Computed values

According to r2SCAN+rVV10, a wurtzite-type Al0.67Sc0.33N(0001) capacitor with Ti-terminated TiN(111) electrodes at zero bias (8 cation planes thick, ordered alloy with zigzag chains of the rarer cation, rock-salt TiN strained to fit the film, abrupt single-domain model, polarized from bottom to top, with one N moved from the film's outermost layer into the electrode at the bottom interface, one per 55 Å², neutral cell, planes counted from the interface that the polarization points away from) (remark: not checked against measurements; the electrode is strained by up to 5.6%) has a density of states at the Fermi level in cation plane 7 of 0.0068 per eV per cation and a density of states at the Fermi level in cation plane 8 of 0.026 per eV per cation.
According to r2SCAN+rVV10, a shorted capacitor of polar (Pca21) Hf0.5Zr0.5O2 (001) between Ti-ended TiN(111) electrodes (8 cation planes thick, ordered alloy, rock-salt TiN strained to fit the film, abrupt single-domain model, polarization counted from cubic fluorite, polarized from bottom to top, with one added H atom between cation planes 4 and 5 from the bottom, one per 79 Å², neutral cell, planes counted from the interface that the polarization points away from) (remark: not checked against measurements; the film became distorted at an interface) has a density of states at the Fermi level in cation plane 7 of 0.11 per eV per cation and a density of states at the Fermi level in cation plane 8 of 0.36 per eV per cation.
At the r2SCAN+rVV10 level, a wurtzite-type Al0.67Sc0.33N(0001) capacitor with Rh-terminated RhAl(001) electrodes at zero bias (8 cation planes thick, ordered alloy with zigzag chains of the rarer cation, CsCl-type RhAl strained to fit the film, abrupt single-domain model, polarized from bottom to top, with one N moved from the film's outermost layer into the electrode at the bottom interface, one per 83 Å², neutral cell, planes counted from the interface that the polarization points away from) (remark: not checked against measurements; the electrode is strained by up to 5.3%) shows a density of states at the Fermi level in cation plane 7 of 0.014 per eV per cation and a density of states at the Fermi level in cation plane 8 of 0.037 per eV per cation.
At the r2SCAN+rVV10 level, a shorted capacitor of tetragonal (P4mm) BaTiO3 (001) between Pt(001) electrodes (17 cation planes thick, ending in BaO, at -3% biaxial strain, fcc Pt strained to fit the film, abrupt single-domain model, planes counted from the interface that the polarization points away from) (remark: not checked against measurements) shows a density of states at the Fermi level in cation plane 7 of 3.4e-07 per eV per cation, a density of states at the Fermi level in cation plane 8 of 2.3e-06 per eV per cation, a density of states at the Fermi level in cation plane 9 of 2.3e-08 per eV per cation, a density of states at the Fermi level in cation plane 10 of 1.1e-06 per eV per cation, a density of states at the Fermi level in cation plane 11 of 3.4e-08 per eV per cation and a density of states at the Fermi level in cation plane 12 of 1.5e-05 per eV per cation.